Computed values

InSnBi (space group F-43m); r2SCAN; lowest optical phonon frequency at Γ (imaginary shown as negative) 65.35 cm^-1
tetragonal Nb₂Al (space group I4/mcm); HSE06; electronic DOS in a window of about ±0.2 eV centered on the Fermi energy 0.523 states/eV per atom
rock-salt PbTe (space group Fm-3m), +3.6% uniaxial strain along [111]; SevenNet-0 (machine-learned potential); lowest optical phonon frequency at Γ (imaginary shown as negative) 37.93 cm^-1
cubic barium aluminum niobate (space group Fm-3m), +2.4% uniaxial strain along [111], other dimensions held; rMS-RPBEl; total energy per atom referenced to zero strain 6.741 meV atom⁻¹; longitudinal stress in uniaxial tension (+) or compression (−) 7.236 GPa